{"compound": "Ba₅CaSr₂Ta₄O₁₈", "space_group": "P6̄, No. 174", "method": "MACE-MPA-0 (machine-learned potential)", "maximum zone-centre vibrational frequency of the computational cell [cm-1]": 785.3}
{"compound": "B3Sb2P", "space_group": "Cmc21", "method": "DFT (PBEsol)", "maximum zone-centre vibrational frequency of the computational cell [cm-1]": 745.7, "enthalpy of mixing ΔH_mix from the P63mc end members BP and BSb [meV/atom]": 35.37}
{"compound": "NaBeSb", "space_group": "P6₃/mmc, No. 194", "method": "r2SCAN+D3(BJ)", "maximum zone-centre vibrational frequency of the computational cell [cm-1]": 540.4}
{"compound": "Pd2Cl5F3", "space_group": "Cm", "method": "DFT (PBEsol)", "maximum zone-centre vibrational frequency of the computational cell [cm-1]": 606.9, "enthalpy of mixing ΔH_mix from the I41md end members PdF₄ and PdCl₄ [meV/atom]": -8.803}